Computed values

## BF3/α-cristobalite SiO2(101), single-silanol density 4.9 nm⁻², adsorbed without dissociation, 0.61/nm²
r²SCAN+rVV10 results
remark: this method missed its lab check
adsorption energy (negative if bound): -0.71 eV

## Ni(CO)4 on Ni/Si-terminated NiSi(111) with 5.2 preadsorbed Si atoms per nm², surface cell area 1.16 nm²
rev-vdW-DF2 results
remark: this method missed its lab check on clean surfaces; the surface itself rearranges; an adsorbed state may be short-lived
adsorption energy E_ads (negative = bound): -0.48 eV
change in adsorption energy relative to the clean surface (positive = weaker binding): 0.67 eV

## H2O adsorbed on Si(111), with one F on each top Si atom, coverage 0.87 per nm², intact
RPBE-D3//r²SCAN+rVV10 results
remark: not checked against measurements; an idealized termination
adsorption energy (negative if bound): -0.09 eV

## ZnEt2 adsorbed on bare RuAl(110), adsorbed without dissociation, 1.00/nm²
vdW-DF2 results
remark: the same calculation in r2SCAN+rVV10 missed its lab check; at best metastable, as a reacted form is lower in r2SCAN+rVV10
adsorption energy (negative if bound): -0.69 eV

## CoCp(CO)2 adsorbed on amorphous Al2O3 with 7.2 OH per nm², coverage 0.90 per nm², intact
HSE06-D3//r²SCAN+rVV10 results
remark: not checked against measurements; one small patch, and a learned potential made the glass; the surface is metastable, as it has a lower form
adsorption energy (negative if bound): -0.91 eV

## atomic F adsorbed on Rh(111) precovered with 4.0 I per nm², 1.01 nm² cell
optB88-vdW//rev-vdW-DF2 results
remark: the same calculation in rev-vdW-DF2 missed its lab check on clean surfaces
adsorption energy E_ads (negative = bound): -3.79 eV
change in adsorption energy relative to the clean surface (positive = weaker binding): -0.05 eV

## SiF4 adsorbed on the bare (0001) facet of Ru, adsorbed without dissociation, 0.99/nm²
r²SCAN+rVV10 results
remark: this method missed its lab check
adsorption energy (negative if bound): -0.35 eV

## Hf(OMe)4 adsorbed on hydroxylated monoclinic ZrO2(-111), with 4.5 bridging OH per nm², adsorbed without dissociation, 0.75/nm²
r²SCAN+rVV10 results
remark: not checked against measurements; counts from the monomer, though the vapour can be largely dimers; a bond of the surface opens
adsorption energy (negative if bound): -4.17 eV

## H2O adsorbed on aminated monoclinic HfO2 (001) with surface densities of 3.8 bridging NH2 and 3.8 bridging OH per nm², adsorbed without dissociation, 0.95/nm²
HSE06-D3//r²SCAN+rVV10 results
remark: not checked against measurements; the surface is metastable, as it has a lower form; at best metastable, as a reacted form is lower in r2SCAN+rVV10
adsorption energy (negative if bound): -0.78 eV

## HCl adsorbed on Mo(321) precovered with 9.0 Cl per nm², 1.11 nm² cell
optB88-vdW//rev-vdW-DF2 results
remark: the same calculation in rev-vdW-DF2 missed its lab check on clean surfaces
adsorption energy E_ads (negative = bound): -0.26 eV

## pyridine adsorbed on GaN(0001), with NH2 on three in four of the top Ga atoms and NH3 on the rest, adsorbed without dissociation, 0.95/nm²
r²SCAN+rVV10 results
remark: not checked against measurements; the slab has an unscreened polarization field
adsorption energy (negative if bound): -0.53 eV

## (benzene)(1,3-cyclohexadiene)ruthenium adsorbed on bare β-Mo2N(001), adsorbed without dissociation, 0.69/nm²
rev-vdW-DF2 results
remark: the same calculation in r2SCAN+rVV10 missed its lab check; partly dissociated, with a bond stretched by over 18%; the surface is metastable, as it has a lower form
adsorption energy (negative if bound): -2.76 eV

## Ir(C5H7O2)3 adsorbed on Al-modified Ir(111) (11.2 Al adatoms per nm²), 1.61 nm² cell, acac: acetylacetonate
RPBE//rev-vdW-DF2 results
remark: the same calculation in rev-vdW-DF2 missed its lab check on clean surfaces; the search may have missed a lower arrangement of the layer
adsorption energy E_ads (negative = bound): 0.40 eV

## β-Si3N4(0001) with 6.0 OH and 6.0 NH per nm² and atomic N adsorbed, coverage of 0.67 nm⁻²
ωB97M-V//r²SCAN+rVV10 results
remark: not checked against measurements; the surface is metastable, as it has a lower form; a bond of the surface opens
adsorption energy (negative if bound): -1.25 eV
adsorption energy E_ads, with ½ E(N2) as the adsorbate reference: 3.76 eV